Simulation summary

## Li₃OsH₇ [Cm, no. 8]
r²SCAN results
atomization energy per atom with SOC: 2.98 eV/atom

## LaCu₃Si₂ [C2/m, no. 12]
r²SCAN results
bulk modulus B0: 113 GPa

## C10H6Br4Cl2CoN2 [P-4b2]
r²SCAN+rVV10 results
density of states effective mass for electrons: 18 m₀
effective DOS Nc (T = 300 K): 2e+21 cm⁻³
energy of the next same-spin conduction band above the lowest conduction band: 0.00 eV
effective mass of holes: 30 m₀
hole DOS effective mass: 14 m₀
effective DOS Nv (T = 300 K): 1.3e+21 cm⁻³

## LaAgSbO [P4/nmm]
r²SCAN results
mean atomic volume: 22.4 Å^3/atom